- ZrO$_{2}$ (polar orthorhombic Pca2₁) doped with Sc on 6.25% of the cation sublattice and charge-balanced by vacancies on 1.56% of O sites, (001)-oriented film at -3% epitaxial strain, biaxial, one Zr$_{30}$Sc$_{2}$O$_{63}$ special quasirandom structure, uniform switching through the Pbcm phase, oxygen ions passing through the cation planes: LDA (remark: the same calculation in r2SCAN+rVV10 missed its lab check; real films switch at far lower fields) forward-switching intrinsic E$_{c}$, from the steepest gradient of the energy–polarization path 17.4 MV/cm, intrinsic switching field from the maximum slope of the energy path, backward 18.3 MV/cm
- zinc-blende ZnSe [F-43m], interstitial H, charge +1, C3v symmetry, local vibrational mode: the highest of 2, mainly a stretch of Se-H: PBEsol at r2SCAN's lattice harmonic vibrational frequency (64-site supercell, single k-point) 2180 cm⁻¹
- gaseous Cu(hfac)(CNMe), CNMe: methyl isocyanide, hfac: hexafluoroacetylacetonato: PBE0-D3(BJ) r(Cu-O) between the central atom and the ligand 1.970 angstrom, r(Cu-C) between the central atom and the ligand 1.798 angstrom, intrinsic atomic orbital (IAO) charge of the central Cu atom 0.77 e, net Bader charge on the Cu center 0.74 e
- SiH$_{2}$F_ads → SiH$_{2}$_ads + F_ads on silicon-terminated NbSi$_{2}$(10$\bar{1}$2): r2SCAN+rVV10//rev-vdW-DF2 (remark: not checked against measurements) ΔE$_{rxn}$ (species adsorbed separately) -0.15 eV
- amorphous SiO2 with 4.1 OH per nm², reaction O-H* + (O)2Si(SiCl3)Cl* → (O)3Si(SiCl3)* + HCl (later ligand exchange; following O-H* + Si2Cl6 → O-Si(SiCl3)Cl2* + HCl and then O-H* + O-Si(SiCl3)Cl2* → (O)2Si(SiCl3)Cl* + HCl; the grafted Si is bonded to two O of the surface; SiCl3 = trichlorosilyl), 1.45 nm² cell: transition-state theory on ωB97M-V//r2SCAN+rVV10 with a CCSD(T) cluster correction (remark: r2SCAN+rVV10 missed its lab check on barriers; may be largely strain; one patch of a glass that a learned potential made) log10(k/s⁻¹) at 100 °C -26.2, log10(k/s⁻¹) at 200 °C -18.1, log10(k/s⁻¹) at 300 °C -12.8, log10(k/s⁻¹) at 400 °C -9.1
- gaseous Ir(MeCp)(C2H4)⁺, doublet, cation of: (ethylene)(methylcyclopentadienyl)iridium: ωB97X-D3(BJ) Ir partial atomic charge (Hirshfeld) 0.35 e, MeCp Hirshfeld charge 0.51 e, Hirshfeld charge of the ethene ligand 0.14 e, Hirshfeld atomic spin population of iridium 0.57, Hirshfeld spin population of the methylcyclopentadienyl group 0.24, Hirshfeld spin population on the ethylene ligand 0.19
- bixbyite indium(III) oxide, v$_{In}$–Zn$_{In}$ center, charge -1, spin 1/2, on the In site with 6 O at a mean 2.18 Å and the In site with 6 O at a mean 2.19 Å, about C1 symmetry, nucleus: Zn with 5 O at 2.04 to 2.17 Å, part of the defect, 2.73 Å from the atom with the most spin: DD-PBE0 on HSE06 geometries C$_{Q}$(⁶⁷Zn) 17.0 MHz, spin density integrated over the atom's Voronoi cell 0.001 electrons
- intermetallic ZrW$_{2}$ [No. 227], r2SCAN-relaxed structure: HSE06 + Boltzmann transport with a constant mean free path (remark: not checked against measurements) three-axis-averaged transverse orbital Δρ/ρ(0) at Bℓ = 100 T nm (ℓ the mean free path) 0.77 %, three-axis-averaged transverse orbital Δρ/ρ(0) at Bℓ = 1000 T nm (ℓ the mean free path) 25 %, ordinary (orbital) longitudinal magnetoresistance averaged over three axes at a field–mean-free-path product of 100 T nm 0.13 %, ordinary (orbital) longitudinal magnetoresistance averaged over three axes at a field–mean-free-path product of 1000 T nm 4.9 %
- non-crystalline In–Ga–Zn oxide with [In]:[Ga]:[Zn] = 1:3:2, H atom (neighbours Ga at 1.71 Å (which has 3 O), In at 1.99 Å (5 O); nearest O at 2.65 and 2.70 Å) at an O vacancy holding one H (charge 0; as H on metal; the missing O was bonded to 1 In and 2 Ga; nearest metals Ga at 1.6 Å, Ga at 1.9 Å, In at 2.5 Å, Zn at 3.3 Å and In at 3.5 Å): r²SCAN (remark: a learned potential made the glass; it may ionize in a larger cell; this form is never the stable one in HSE06) l = 0 component of the spin population in the atom's PAW augmentation sphere 0.041 electrons
- [WO$_{2}$(C$_{9}$H$_{6}$NO)(OH)(H$_{2}$O)](aq), octahedral, singlet, ligand bound by 1 phenolic O and 1 ring N; ligand, in any protonation state: 8-hydroxyquinolinate: ωB97M-V/SMD//B3LYP-D4 with 12 explicit outer waters total IAO charge on the outer water molecules 0.12 e
- decomposition of adsorbed Al(acac)I into adsorbed AlI and adsorbed acetylacetonate on NiAl(110) with Al/Ni termination, acac: acetylacetonate: harmonic transition-state theory on RPBE//rev-vdW-DF2 log10 of the rate constant of the forward reaction in s⁻¹ at 200 °C -0.8, log10 of the rate constant of the forward reaction in s⁻¹ at 300 °C 1.4, log10 of the rate constant of the forward reaction in s⁻¹ at 400 °C 3.0, common logarithm of the rate constant of the back reaction in s⁻¹ per site, at 300 °C and unit coverages 9.2
- gas-phase dissociation ZrCp(NMe2)2 → Zr(NMe2)2 + Cp: PBE0-D3(BJ)//ωB97X-D3(BJ) (remark: not checked against measurements; a ground state's spin is unsure) BDE(0 K) 4.39 eV
- intermetallic WRh$_{3}$ [No. 194], (10$\bar{1}$1)-oriented single crystal, current direction [$\bar{1}$2$\bar{1}$0], completely diffuse boundary scattering at the surfaces: r2SCAN + a Boltzmann size-effect model (remark: not checked against measurements; its bulk resistivity comes from a calculation that missed its lab check) resistivity at 295 K for a film thickness of 5 nm 35.4 μΩ·cm, resistivity at 295 K for a film thickness of 10 nm 29.2 μΩ·cm, resistivity at 295 K for a film thickness of 20 nm 26.0 μΩ·cm
- silicon (111) with a full monolayer of CH$_{3}$, one on each top-layer atom, etch step (*Si)3Si(CH3) + HCl(g) → (*Si)2SiCl(CH3) + *SiH (HCl breaking the Si-Si back bond), 1.15 nm² slab model: transition-state theory on HSE06-D3(BJ)//r2SCAN+rVV10 with a CCSD(T) cluster correction (remark: r2SCAN+rVV10 missed its lab check on barriers) log10 of the reaction rate per free site in s⁻¹ from the gas phase at 1 Torr and 25 °C -36.0, log10 of the reaction rate per free site in s⁻¹ from the gas phase at 1 Torr and 250 °C -19.5, log10 of the reaction rate per free site in s⁻¹ from the gas phase at 1 Torr and 600 °C -10.6, log10 of the rate constant in s⁻¹ for reaction from the adsorbed state at 25 °C -28.9
- free-standing HfO$_{2}$ slab (parent phase: polar orthorhombic Pca21, orientation: (001), cation layers: 8), polar axis: c, in-plane lattice: relaxed, areas: as cut, surfaces: bare, face labels: by as-cut polarization: r2SCAN+rVV10 (remark: not checked against measurements; the film left that phase as it relaxed, and what it became depends on the search; the k-mesh can miss a band edge) surface ionization energy at the positive end of the polarization 7.73 eV, IE of the P⁻ face 7.74 eV, electron affinity (positive polarization face) 3.28 eV, electron affinity of the negative polar surface 3.28 eV, theoretical bandgap (counting any surface states) 4.46 eV
- gaseous La(NH2), name: amidolanthanum: ωB97X-D3(BJ) energy of zero-point vibrations 0.618 eV